Calculated properties

Q: What does ωB97X-D3(BJ) give for the gas-phase oxidative addition RhCl3 + Cl2 → RhCl5 (remark: a ground state's spin is unsure)?
A: The triplet-path activation entropy from the free reactants (298 K, 1 bar) is -143.4 J/(mol K) and the zero-point correction to the triplet barrier height measured from the separated reactants is 1.8 kJ mol⁻¹.

Task: estimate the ωB97X-D3(BJ) result for Co(acac)2 + NH2 → Co(CH3C(O)CHC(CH2)O)(acac) + NH3 in the gas phase (acac: acetylacetonate).
Answer: activation entropy at 298 K and 1 bar (from separated reactants, quintet path) -132.7 J/(mol K) and zero-point contribution to the activation enthalpy (from separated reactants, quintet path) -1.9 kJ/mol